When Mo (Im-3m) is measured, the vacancy formation energy is 3 eV (positron annihilation). PBEsol gives a neutral vacancy in bcc Mo (supercell size: 32 atoms, reference: pure elements) (remark: doubtful) a ΔE_f of 2.92 eV.
PW91 gives a neutral Ti vacancy (site 1 of 7) in HfTi7Si8 (Pm) (32-atom cell, from the pure elements) (remark: doubtful: it includes the strain energy of another functional's geometry) a ΔE_f of 3.21 eV.
LDA gives a neutral C vacancy (site 4 of 8) in SiC4 (R3m) (40-site supercell, μ_Si at the Si-rich limit) (remark: doubtful: it includes the strain energy of another functional's geometry) a ΔE_f of 5.66 eV.
PBE gives a neutral O vacancy (next to 1 Mg and 3 Zn) in ordered Mg0.5Zn0.5O (Cm) (biaxially strained by -2% in the (10-10) plane, supercell of 32 atoms, pure-element chemical potentials) a ΔE_f of 4.04 eV.
TPSS predicts that a neutral H interstitial defect in LiSb (P4/mmm) (32-site supercell, μ_Li at the Li-rich limit) (remark: doubtful: it includes the strain energy of another functional's geometry) has a ΔE_f of 0.93 eV.
r2SCAN gives a neutral O interstitial defect in NaCl-type BaS (32-site supercell, μ_S at the S-rich limit) (remark: doubtful) a ΔE_f of -1.07 eV.
PET-OMat-S (machine-learned potential) gives a neutral Sc vacancy (site 3 of 3) in Sc2AlN3 (P-3m1) (48-atom cell, from the pure elements) a ΔE_f of 9.05 eV.
r2SCAN predicts that a neutral O interstitial in Ga2Al2N2AsP (P2) (32-atom cell, from the pure elements) has a ΔE_f of -1.08 eV.